Simulation summary

compound & symmetry & theory & result \\
\hline
ordered In0.5Ga0.375Al0.125Sb & P-4m2 & PET-OMat-S (machine-learned potential) & C44 28.64 GPa; polycrystalline Poisson's ratio ν (Hill average) 0.273; empirical Vickers hardness estimate 3.228 GPa; longitudinal acoustic velocity (polycrystalline average) 3.622 km/s; transverse elastic wave velocity in the polycrystal 2.025 km/s; ΘD (elastic) 208.7 K \\
Ga2S5 & I4/m & PET-MAD-S 1.6+D3(BJ) (machine-learned potential) & C44 25.91 GPa; polycrystalline Poisson's ratio ν (Hill average) 0.158; longitudinal acoustic velocity (polycrystalline average) 4.736 km/s; transverse elastic wave velocity in the polycrystal 3.018 km/s; ΘD (elastic) 361.6 K \\
Ca2AuP & R3m & PET-OMAD-S (machine-learned potential) & C44 21.75 GPa; polycrystalline Poisson's ratio ν (Hill average) 0.304; longitudinal acoustic velocity (polycrystalline average) 3.646 km/s; transverse elastic wave velocity in the polycrystal 1.934 km/s; ΘD (elastic) 217.8 K \\
HfNiGe2 & P4/nmm & PET-OMat-S (machine-learned potential) & C44 85.87 GPa; polycrystalline Poisson's ratio ν (Hill average) 0.278; longitudinal acoustic velocity (polycrystalline average) 4.651 km/s; transverse elastic wave velocity in the polycrystal 2.579 km/s; ΘD (elastic) 339.4 K \\
La2ScInO & P4/mmm & MACE-MPA-0 (machine-learned potential) & C44 49.44 GPa; polycrystalline Poisson's ratio ν (Hill average) 0.308; longitudinal acoustic velocity (polycrystalline average) 4.231 km/s; transverse elastic wave velocity in the polycrystal 2.230 km/s; ΘD (elastic) 258.3 K \\
ordered Hf0.25Zr0.75WN & I4mm & MACE-MPA-0 (machine-learned potential) & C44 107.4 GPa; polycrystalline Poisson's ratio ν (Hill average) 0.314; longitudinal acoustic velocity (polycrystalline average) 6.099 km/s; transverse elastic wave velocity in the polycrystal 3.175 km/s; ΘD (elastic) 443.9 K \\
KRb3SeSO6 & P3m1 & GGA-PBEsol & C44 7.25 GPa; highest zone-center phonon frequency of the computed cell 932.1 cm^-1; polycrystalline Poisson's ratio ν (Hill average) 0.319; longitudinal acoustic velocity (polycrystalline average) 3.431 km/s; transverse elastic wave velocity in the polycrystal 1.768 km/s; ΘD (elastic) 217.3 K \\
MgIn2GeN4 & I-42m & PET-OMat-S (machine-learned potential) & C44 96.18 GPa; polycrystalline Poisson's ratio ν (Hill average) 0.280; longitudinal acoustic velocity (polycrystalline average) 6.203 km/s; transverse elastic wave velocity in the polycrystal 3.427 km/s; ΘD (elastic) 471.5 K \\
Au2AgIn & I-4m2 & SevenNet-0 (machine-learned potential) & C44 1.88 GPa; polycrystalline Poisson's ratio ν (Hill average) 0.479; longitudinal acoustic velocity (polycrystalline average) 2.824 km/s; transverse elastic wave velocity in the polycrystal 0.570 km/s; ΘD (elastic) 72.67 K \\
GaBP2 & R3m & PET-MAD-S 1.6+D3(BJ) (machine-learned potential) & C44 75.78 GPa; polycrystalline Poisson's ratio ν (Hill average) 0.211; empirical Vickers hardness estimate 12.40 GPa; longitudinal acoustic velocity (polycrystalline average) 7.671 km/s; transverse elastic wave velocity in the polycrystal 4.641 km/s; ΘD (elastic) 612.4 K \\
Y5B & R-3m & PET-OMat-S (machine-learned potential) & C44 14.48 GPa; polycrystalline Poisson's ratio ν (Hill average) 0.409; longitudinal acoustic velocity (polycrystalline average) 3.081 km/s; transverse elastic wave velocity in the polycrystal 1.210 km/s; ΘD (elastic) 133.4 K \\
Li2TlSbO4 & I-42m & HISS+SOC & C44 -11.61 GPa \\
YIrInGa4 & P4/mmm & SevenNet-0 (machine-learned potential) & C44 16.75 GPa; polycrystalline Poisson's ratio ν (Hill average) 0.402; longitudinal acoustic velocity (polycrystalline average) 3.677 km/s; transverse elastic wave velocity in the polycrystal 1.487 km/s; ΘD (elastic) 186.4 K \\
ordered Cd0.75Hg0.25S0.75Se0.25 & P3m1 & Stillinger-Weber (force field) & C44 31.14 GPa; polycrystalline Poisson's ratio ν (Hill average) 0.264; longitudinal acoustic velocity (polycrystalline average) 4.287 km/s; transverse elastic wave velocity in the polycrystal 2.428 km/s; ΘD (elastic) 272.8 K \\
ZnRhIn2 & P4/mmm & GGA-PBEsol & C44 46.55 GPa; free-carrier plasma energy averaged over all directions 5.519 eV; ωp (basal plane) 5.812 eV; c-axis Drude plasma frequency 4.882 eV; orientationally averaged ρλ figure of merit 12.94 10⁻¹⁶ Ω m²; in-plane ρλ product 11.71 10⁻¹⁶ Ω m² \\
Rh3Sn & Pm-3m & GGA-PBEsol & C44 125.2 GPa; free-carrier plasma energy averaged over all directions 4.949 eV; orientationally averaged ρλ figure of merit 7.943 10⁻¹⁶ Ω m²; polycrystalline Poisson's ratio ν (Hill average) 0.361; longitudinal acoustic velocity (polycrystalline average) 5.230 km/s; transverse elastic wave velocity in the polycrystal 2.440 km/s \\
WCu5 & R32 & SevenNet-0 (machine-learned potential) & C44 29.55 GPa; polycrystalline Poisson's ratio ν (Hill average) 0.433; longitudinal acoustic velocity (polycrystalline average) 4.199 km/s; transverse elastic wave velocity in the polycrystal 1.443 km/s; ΘD (elastic) 209.0 K \\
In2AlNP2 & P3m1 & GGA-PBEsol & C44 30.53 GPa; polycrystalline Poisson's ratio ν (Hill average) 0.316; empirical Vickers hardness estimate 5.428 GPa; longitudinal acoustic velocity (polycrystalline average) 5.396 km/s; transverse elastic wave velocity in the polycrystal 2.799 km/s; ΘD (elastic) 343.2 K \\
MnWV4 & F-43m & GGA-PBEsol & C44 76.87 GPa; largest single-site spin moment (m_max) 2.480 μB; polycrystalline Poisson's ratio ν (Hill average) 0.329; longitudinal acoustic velocity (polycrystalline average) 5.769 km/s; transverse elastic wave velocity in the polycrystal 2.913 km/s; ΘD (elastic) 409.8 K \\
LaCoBN & P4/nmm & MACE-MPA-0 (machine-learned potential) & C44 52.67 GPa; polycrystalline Poisson's ratio ν (Hill average) 0.308; longitudinal acoustic velocity (polycrystalline average) 5.599 km/s; transverse elastic wave velocity in the polycrystal 2.948 km/s; ΘD (elastic) 420.5 K \\
Pd4PtAg4 & I4/mmm & MACE-MPA-0 (machine-learned potential) & C44 65.47 GPa; highest zone-center phonon frequency of the computed cell 159.5 cm^-1; energy of mixing ΔE_mix (reference states: Pd5Ag4 and Pt5Ag4, both in space group I4/mmm) -13.55 meV/atom; polycrystalline Poisson's ratio ν (Hill average) 0.342; longitudinal acoustic velocity (polycrystalline average) 3.891 km/s; transverse elastic wave velocity in the polycrystal 1.905 km/s \\
MgHf2Ir & Fm-3m & GGA-PBEsol & C44 26.36 GPa; free-carrier plasma energy averaged over all directions 3.505 eV; orientationally averaged ρλ figure of merit 12.30 10⁻¹⁶ Ω m²; polycrystalline Poisson's ratio ν (Hill average) 0.408; longitudinal acoustic velocity (polycrystalline average) 3.767 km/s; transverse elastic wave velocity in the polycrystal 1.483 km/s \\
Sc2PtPd & P4/mmm & PET-OMat-S (machine-learned potential) & C44 49.52 GPa; polycrystalline Poisson's ratio ν (Hill average) 0.353; longitudinal acoustic velocity (polycrystalline average) 4.422 km/s; transverse elastic wave velocity in the polycrystal 2.107 km/s; ΘD (elastic) 268.4 K \\
Sr2AuZn & R3m & PET-OMat-S (machine-learned potential) & C44 5.98 GPa; polycrystalline Poisson's ratio ν (Hill average) 0.295; longitudinal acoustic velocity (polycrystalline average) 2.483 km/s; transverse elastic wave velocity in the polycrystal 1.338 km/s; ΘD (elastic) 135.3 K \\